Computed values

H$_{2}$O$_{2}$(ads) → OOH(ads) + H(ads) on Me-amd-precovered (2.5 nm⁻²) Ir(111), 1.61 nm² cell, Me-amd: N,N'-dimethylacetamidinate / optB88-vdW//rev-vdW-DF2 (remark: not checked against measurements; an adsorbed state may be short-lived) / reaction energy (each species adsorbed separately): -0.10 eV